Simulation summary

Q: What does PBE give for orthorhombic Ni-Sn compound Ni3Sn (Pmmn)?
A: The unit-cell parameter a is 4.274 Å, the unit cell dimension b is 5.343 Å, the length of lattice vector c is 4.556 Å, the density is 9.411 g cm⁻³, the average nearest-neighbor distance ⟨dNN⟩ is 2.563 Å and the minimum nearest-neighbour distance is 2.542 Å.

Q: What does PBE+D3(BJ) give for Mo(Nb) in hexagonal vanadium niobium selenide VNbSe4 (P-6m2) (1 in 4)?
A: The unit-cell parameter a is 3.356 Å, the length of lattice vector c is 12.01 Å, the average distance from the dopant site to its 6 nearest neighbors is 2.540 Å and the ΔV/V (per-atom volumes) is -0.669 %.

Q: What does r²SCAN give for Cd substituting for Sb in TiSb2 (I4/mcm) (1 in 16)?
A: The unit-cell parameter a is 6.735 Å, the length of lattice vector c is 5.745 Å, the average distance from the dopant site to its 5 nearest neighbors is 3.015 Å and the ΔV/V (per-atom volumes) is 0.058 %.

Task: estimate the PBE+D3(BJ) result for I(Se) (next to 3 Ga) in rhombohedral ordered In0.5Ga0.5Se (R3m) (under +2% of biaxial strain in the (0001) plane (on the ordered crystal's own axes), 1 in 14).
Answer: unit-cell parameter a 3.971 Å, length of lattice vector c 24.24 Å, average distance from the dopant site to its 3 nearest neighbors 2.864 Å and ΔV/V (per-atom volumes) 0.881 %

Task: estimate the PBE result for K(Sr) in orthorhombic Sr-In compound SrIn2 (Cmcm) (1 in 8).
Answer: unit-cell parameter a 5.098 Å, unit cell dimension b 8.828 Å, length of lattice vector c 8.169 Å, average distance from the dopant site to its 14 nearest neighbors 3.667 Å and ΔV/V (per-atom volumes) 0.707 %

Q: What does PBEsol give for trigonal CNNbV (P3m1) (under -1.5% of biaxial strain in the (0001) plane)?
A: The unit-cell parameter a is 2.877 Å and the length of lattice vector c is 5.260 Å.

Task: estimate the PBEsol result for Pd substituting for Cu in MgCu4Sn (F-43m) (1 in 16).
Answer: unit-cell parameter a 7.001 Å, average distance from the dopant site to its 6 nearest neighbors 2.563 Å and ΔV/V (per-atom volumes) 1.335 %

Task: estimate the PBEsol result for Cd substituting for Tl in TlAlPAs (P3m1) (1 in 9).
Answer: unit-cell parameter a 4.073 Å, length of lattice vector c 6.842 Å, average distance from the dopant site to its 4 nearest neighbors 2.554 Å and ΔV/V (per-atom volumes) -1.188 %

Q: What does PBE give for Ba(Lu) in trigonal lutetium trifluoride (P-3m1) (1 in 9)?
A: The unit-cell parameter a is 3.947 Å and the average distance from the dopant site to its 8 nearest neighbors is 2.564 Å.

Q: What does PBE give for N substituting for S (next to 3 Cd and 1 Zn) in CdZnS2 (P3m1) (25% N)?
A: The unit-cell parameter a is 3.838 Å, the length of lattice vector c is 6.503 Å, the average distance from the dopant site to its 4 nearest neighbors is 2.224 Å and the ΔV/V (per-atom volumes) is -10.24 %.

Q: What does PBEsol give for In substituting for Zn (site 1 of 4) in MgZn2O3 (Cm) (12.5% In)?
A: The unit-cell parameter a is 11.93 Å, the unit cell dimension b is 3.291 Å, the length of lattice vector c is 7.715 Å, the average distance from the dopant site to its 4 nearest neighbors is 2.103 Å and the ΔV/V (per-atom volumes) is 3.632 %.

Task: estimate the r2SCAN+D3(BJ) result for Mo4Se5S3 (Cm).
Answer: unit-cell parameter a 11.26 Å, unit cell dimension b 6.506 Å, length of lattice vector c 7.453 Å, density 6.192 g cm⁻³, average nearest-neighbor distance ⟨dNN⟩ 2.452 Å and cell angle beta (conventional cell) 120.7 deg

Task: estimate the r²SCAN result for rhombohedral CGeSi2 (R3m).
Answer: unit-cell parameter a 3.534 Å and length of lattice vector c 17.61 Å

Q: What does PBE give for I(S) (next to 3 Cu and 1 Ga) in monoclinic copper gallium disulfide (Cm) (under -1% of biaxial strain in the (10-10) plane, 1 in 16)?
A: The unit-cell parameter a is 6.851 Å, the unit cell dimension b is 3.762 Å, the length of lattice vector c is 6.166 Å, the average distance from the dopant site to its 4 nearest neighbors is 2.741 Å and the ΔV/V (per-atom volumes) is 3.087 %.

Q: What does PBEsol give for hexagonal hafnium niobium nitride HfNbN2 (P-6m2)?
A: The unit-cell parameter a is 3.021 Å and the length of lattice vector c is 5.492 Å.

Task: estimate the PBE result for Fe(Co) in orthorhombic cobalt nickel germanide CoNiGe2 (Pmc21) (under +2% of biaxial strain in the (100) plane (on the ordered crystal's own axes), 25% Fe).
Answer: unit-cell parameter a 3.308 Å, unit cell dimension b 6.062 Å, length of lattice vector c 5.405 Å, average distance from the dopant site to its 10 nearest neighbors 2.580 Å and ΔV/V (per-atom volumes) -0.233 %